With RPBE, we obtain for Zr diffusion along the Σ13 (320)[001] symmetric tilt grain boundary in fcc Cu (remark: the same calculation in r2SCAN missed its lab check) a sum of migration energy along [001] and any defect formation energy of 1.32 eV and a sum of migration energy along [2-30] and any defect formation energy of 1.88 eV.
Calculations on O diffusion along the coherent interface of W(001) with TiN(001) (1:1 supercell match, relative rotation 0°, with the strain (5.9% and 5.9%) applied to TiN) with DFT-r2SCAN (remark: this method missed its lab check; an idealized interface) yield a sum of migration energy along [010] and any defect formation energy of 0.41 eV, a sum of migration energy along [-100] and any defect formation energy of 0.41 eV, an activation energy in the easiest direction minus the bulk value of 0.24 eV and a lowest grain-boundary diffusion activation energy relative to bulk, including the segregation energy of -1.38 eV.
With RPBE, we obtain for Si diffusion along the Σ19 (331)[1-10] symmetric tilt grain boundary in fcc Al (remark: the same calculation in r2SCAN missed its lab check) a sum of migration energy along [1-10] and any defect formation energy of 0.31 eV, a sum of migration energy along [11-6] and any defect formation energy of 0.97 eV, an activation energy in the easiest direction minus the bulk value of -0.80 eV and a lowest grain-boundary diffusion activation energy relative to bulk, including the segregation energy of -1.05 eV.
With RPBE, we obtain for Cl diffusion along the Σ3 (111)[1-10] symmetric tilt grain boundary in fcc Ir (remark: the same calculation in r2SCAN missed its lab check) a sum of migration energy along [1-10] and any defect formation energy of 2.85 eV, a sum of migration energy along [11-2] and any defect formation energy of 2.85 eV, an activation energy in the easiest direction minus the bulk value of -0.13 eV and a lowest grain-boundary diffusion activation energy relative to bulk, including the segregation energy of -0.69 eV.
With RPBE, we obtain for Zr diffusion along the coincidence interface of Cu(001) with TiN(001) (13:9 supercell match, relative rotation 33.7°, with the strain (1.5% and 1.5%) applied to TiN) (remark: the same calculation in r2SCAN missed its lab check; an idealized interface) a sum of migration energy along [110] and any defect formation energy of 1.60 eV and a sum of migration energy along [-110] and any defect formation energy of 1.60 eV.
With RPBE, we obtain for ruthenium impurity diffusion along the Σ7 [-111](321) STGB of FCC rhodium (remark: the same calculation in r2SCAN missed its lab check) a sum of migration energy along [-111] and any defect formation energy of 1.87 eV and a sum of migration energy along [1-45] and any defect formation energy of 2.05 eV.
With DFT-PBEsol, we obtain for F diffusion along the coincidence interface of Rh(111) with TiN(001) (16:11 supercell match, relative rotation 4.3°, with the strain (2.4% and -0.8%) applied to TiN) (remark: the same calculation in r2SCAN missed its lab check; an idealized interface) a sum of migration energy along [-101] and any defect formation energy of 2.39 eV, a sum of migration energy along [1-21] and any defect formation energy of 2.39 eV, an activation energy in the easiest direction minus the bulk value of -0.08 eV and a lowest grain-boundary diffusion activation energy relative to bulk, including the segregation energy of -2.67 eV.
Calculations on Mg diffusion along the coincidence interface of Cu(111) with O-terminated α-quartz SiO2(0001) (matched at 4:1 surface cells, rotated by 0°, SiO2 strained by 2.8% and 2.8%) with DFT-PBEsol (remark: the same calculation in r2SCAN missed its lab check; an idealized interface; the defect probably lies lower away from the interface; may depend on the cell's width) yield a sum of migration energy along [1-21] and any defect formation energy of 2.04 eV, an activation energy in the easiest direction minus the bulk value of 0.01 eV and a lowest grain-boundary diffusion activation energy relative to bulk, including the segregation energy of -3.17 eV.
With DFT-PBEsol, we obtain for boundary diffusion of W along the commensurate (coincidence) Rh(111)/3C-SiC(111) interface, Si termination (4:3 supercell match, relative rotation 30°, with the strain (0.7% and 0.7%) applied to SiC) (remark: the same calculation in r2SCAN missed its lab check; an idealized interface) a sum of migration energy along [-101] and any defect formation energy of 4.01 eV, a sum of migration energy along [1-21] and any defect formation energy of 4.01 eV, an activation energy in the easiest direction minus the bulk value of -0.43 eV and a lowest grain-boundary diffusion activation energy relative to bulk, including the segregation energy of -0.50 eV.
With DFT-PBEsol, we obtain for Sn diffusion along the coincidence interface of Cu(111) with β-Si3N4(0001) (matched at 9:1 surface cells, rotated by 0°, Si3N4 strained by -0.3% and -0.3%) (remark: the same calculation in r2SCAN missed its lab check; an idealized interface) a sum of migration energy along [-101] and any defect formation energy of 1.74 eV and a sum of migration energy along [1-21] and any defect formation energy of 1.74 eV.
With RPBE, we obtain for intergranular diffusion of fluorine along the Σ5(210)[001] symmetrical tilt boundary of bcc tungsten (remark: the same calculation in r2SCAN missed its lab check) a sum of migration energy along [001] and any defect formation energy of 0.85 eV, a sum of migration energy along [1-20] and any defect formation energy of 2.30 eV, an activation energy in the easiest direction minus the bulk value of -0.29 eV and a lowest grain-boundary diffusion activation energy relative to bulk, including the segregation energy of -3.43 eV.
Calculations on Si diffusion along the coincidence interface of Cu(111) with Si-terminated 3C-SiC(111) (13:9 supercell match, relative rotation 13.9°, with the strain (-1.4% and -1.4%) applied to SiC) with RPBE (remark: the same calculation in r2SCAN missed its lab check; an idealized interface) yield a sum of migration energy along [-101] and any defect formation energy of 1.77 eV and a sum of migration energy along [1-21] and any defect formation energy of 1.77 eV.